First-principles data

We ran r2SCAN on the (11-20) ordered InP0.5As0.5 surface (space group P-6m2, No. 187) (9.7 Å film) (remark: doubtful) and found that its density of states within about 0.2 eV of the Fermi level is 0.351 states/eV per atom.
We ran PBEsol on the (110) surface of SmCu2In (space group Fm-3m) (4.7 Å film) (remark: not the ground state; doubtful) and found that its density of states within about 0.2 eV of the Fermi level is 3.338 states/eV per atom.